Simulation summary

Task: estimate the HSE result for an N atom (bonded to 3 Ga at 1.93 to 1.97 Å and 1 Al at 1.98 Å; 3.5 Å from the defect's centre; 0.8 Å into the GaN from the interface at the N face (000-1) of GaN) at interstitial H (charge +1; 2.3 Å into the GaN from the interface at the N face (000-1) of GaN) in a stack of Al2O3 film on the GaN(0001) substrate (remark: one small model of the interface; the glass has partly ordered).
Answer: ground-state IAO charge of N -0.88 e

Task: estimate the B3LYP-D4/C-PCM result for the oxidation of the SiGe model compound Ge(SiH3)3–H at the Ge–H bond with HO2⁻ in aqueous solution (3 further explicit waters, etchant at 1 mol/L, one-step oxidation) (remark: this method missed its lab check; ωB97M-V's barriers for Ge and SiGe are far above those from measured etch rates).
Answer: Gibbs free energy increase at 25 °C between the two points that define the ωB97M-V barrier 96.8 kJ mol⁻¹

Q: What does r2SCAN ΔSCF on r2SCAN+rVV10 geometries give for a P atom (bonded to 3 O and C) of intact adsorbed BuPO3H2 on dried a-SiO2 with strained, exposed Si atoms and 1.4 free OH groups per nm² (coverage 0.69 per nm²) (remark: its lab check passed, but had no case like this; one small patch, and a learned potential made the glass; the surface is metastable, as it has a lower form; at best metastable, as a reacted form is lower)?
A: The binding energy E_b of the phosphorus 2p3/2 level with respect to the vacuum level of the surface without adsorbates (calibrated to one measured line) is 140.61 eV.

Task: estimate the r2SCAN-D4/SMD//B3LYP-D4 result for the aqueous cleavage of the Si-O bond of Si(C2H5)(OH)2-OSiH3 (a cluster model of a low-k film or a silane's monolayer) by acid hydrolysis with H3O⁺ (3 further explicit waters, etchant at 1 mol/L, associative path) (remark: this method missed its lab check; probably too high, as the hydronium must stay beside the bond).
Answer: ΔG‡(25 °C, largest rise from reactants or any earlier minimum) 88.4 kJ mol⁻¹ and log10(k_Eyring/s⁻¹) per bond at 25 °C with 1 mol/L etchant -2.7

Task: estimate the PW6B95-D3(BJ)//ωB97X-D3(BJ) result for the gas-phase ligand exchange TiCpCl3 + Al(CH3)3 → Ti(CH3)CpCl2 + Al(CH3)2Cl (remark: not checked against measurements).
Answer: 298 K enthalpy of the transition structure for elementary step 1 of 2 on the singlet PES relative to infinitely separated reactants -13.9 kJ mol⁻¹

Task: estimate the ωB97M-V//ωB97X-D3(BJ) result for gaseous MoCl3(NEtMe) (name: trichloro(ethylmethylamido)molybdenum) (remark: the singlet is spin-contaminated, so the true gap is probably about twice this).
Answer: singlet–triplet splitting ΔE_ST (singlet minus triplet, no ZPE) 0.28 eV

Task: estimate the r2SCAN+rVV10//rev-vdW-DF2 result for the reaction cyclo[CH(O)CH2CH2CHCHCH2CH2CH]* + O* → cyclo[CCH(O)CH2CH2CHCHCH2CH2]* + OH* on Ir(111) (remark: the same calculation in rev-vdW-DF2 missed its lab check).
Answer: activation barrier from reactants adsorbed at infinite separation 1.21 eV

Task: estimate the LAK on r2SCAN geometries result for an In atom (bonded to 6 O at 2.06 to 2.33 Å) in amorphous phase of In-Ga-Zn-O with 5:1:6 cation stoichiometry (defect-free, quenched sample 1) (remark: such values missed their lab check, which had only other elements; a learned potential made the glass).
Answer: ¹¹⁵In quadrupole coupling C_Q (eQV_zz/h) -178 MHz

Task: estimate the HSE06 on r2SCAN geometries result for an O atom (bonded to 2 In and 1 Ga; 2.94 Å from the defect) at an O vacancy (charge +2; the missing O was bonded to 1 In and 2 Ga; nearest metals Ga at 2.3 Å, In at 2.5 Å, Ga at 2.6 Å, In at 3.1 Å and In at 3.6 Å) in amorphous phase of In-Ga-Zn-O with 2:1:1 cation stoichiometry (remark: such values missed their lab check; a learned potential made the glass).
Answer: nuclear quadrupole coupling constant C_Q of ¹⁷O 3.62 MHz

Task: estimate the PBEsol ΔSCF on r2SCAN+rVV10 geometries result for an F atom (in C4F5; bonded to C; F-C 1.42 Å; one of 4 alike) of reacted hexafluorobutadiene (split into C4F5 (on Ni and Si) and F (on Si)) on bare, unpassivated NiSi(010) (space group No. 62, Pnma setting, b shortest) (coverage 0.89 per nm²) (remark: not checked against measurements; the thin slab distorts; the surface is metastable, as it has a lower form; other products may be lower).
Answer: shift in fluorine 1s binding energy, referred to the vacuum level by adding the adsorbate-free surface's work function, from that of C-bonded F lying 1.31 Å from its heavy neighbor in C4F6 vapor -4.23 eV

Q: What does r2SCAN+rVV10 give for a surface Mo atom (bonded to 10 Mo, and to B and Cl of the adsorbate; level with the adsorbate-free surface's top heavy atom; one of 2 alike) beside the adsorbed product of the step BCl3 → BCl2* + Cl* on bare Mo(110) (coverage 0.89 per nm²) (remark: the product may have lower forms)?
A: The shortest Mo–Mo bond is 2.61 Å, the upper end of the Mo–Mo bond-length range is 3.23 Å, the molybdenum–boron bond distance to the adsorbate is 2.45 Å and the molybdenum–chlorine bond distance to the adsorbate is 2.58 Å.

Q: What does HSE give for the (Ge_C–v_C) defect complex in cubic diamond (carbon) (in its lowest form at each charge)?
A: The change in defect formation energy at -1.5% volumetric strain under hydrostatic deformation, charge state -1, Fermi level at the VBM is 237 meV, the change in defect formation energy at +1.5% volumetric strain under hydrostatic deformation, charge state -1, Fermi level at the VBM is -237 meV, the E_f(ε) − E_f(0) for charge state q = -1 with E_F at the VBM, biaxial strain ε = -2% in the (001) plane, most favorable orientation is 297 meV, the E_f(ε) − E_f(0) for charge state q = -1 with E_F at the VBM, biaxial strain ε = +2% in the (001) plane, most favorable orientation is -896 meV, the ΔE_form (-1% strain, uniaxial stress ∥ [110], q = -1, E_F at VBM, most stable orientation) is -75 meV and the ΔE_form (+1% strain, uniaxial stress ∥ [110], q = -1, E_F at VBM, most stable orientation) is -389 meV.

Q: What does scalar-relativistic Hartree-Fock give for an isolated H⁰–Br⁰ atom pair (lowest electronic state found, relative to the separate atoms) (remark: not checked against measurements)?
A: The interaction energy at a separation of 0.25 Å is 448.7 eV, the interaction energy at a separation of 0.3 Å is 296.2 eV, the interaction energy at a separation of 0.35 Å is 206.8 eV, the interaction energy at a separation of 0.4 Å is 150.5 eV, the interaction energy at a separation of 0.45 Å is 112.5 eV and the interaction energy at a separation of 0.5 Å is 85.27 eV.

Task: estimate the rev-vdW-DF2//r2SCAN+rVV10 result for the reaction N-AlCl2* + N2H4 → N-AlCl(NHNH2)* + HCl (co-reactant's ligand exchange; following N-H* + AlCl3 → N-AlCl2* + HCl; the grafted Al is bonded to one N and two NH2 of the surface) on AlN(10-10), with one NH2 on each top Al and one H on each top N (0.93 nm² cell) (remark: r2SCAN+rVV10 missed its lab check on barriers; a higher saddle may lie on the way).
Answer: activation barrier from the adsorbed state 0.84 eV, TS energy vs. separated reactants 0.22 eV, E_a,rev (from an intermediate) 0.65 eV and ΔE‡_overall, largest rise from any state to a subsequent one, desorption step included 1.85 eV

Task: estimate the r2SCAN+rVV10 result for magnesium- and titanium-codoped wurtzite AlN, with 16.7% and 16.7% of cation sites occupied, respectively ((0001) film at -3% biaxial strain, one quasi-random Al32Mg8Ti8N48 cell) (remark: not checked against measurements).
Answer: stiffened longitudinal acoustic velocity along c 10.24 km s⁻¹

Q: What does PBE0-D3(BJ)/SMD//B3LYP-D4 give for the transformation of H2O plus Si(SiH3)2(OSiH3)2 into Si(OH)(SiH3)(OSiH3)2 plus SiH4 under aqueous conditions (undissociated molecules at 1 mol/L in pure water, no explicit solvent) (remark: checked against only a few measurements)?
A: The ΔG_rxn at 25 °C is -106.6 kJ mol⁻¹.